| Crystal | Symmetry | Method | Remark | Result |
|---|---|---|---|---|
| Rb2V3O8 | P4bm | r2SCAN+U | - | computed VBM–CBM gap 1.73 eV |
| Sm2Ru | Pnma | r2SCAN | - | modulus of elasticity in shear 19 GPa; Young's modulus of elasticity 52 GPa |
| M'-type terbium tantalate(010) surface | - | r2SCAN | 4f levels left out | ionisation energy 7.82 eV |
| CaLaCoNbO6 | Pc, No. 7 | r2SCAN+U | - | K0 158 GPa |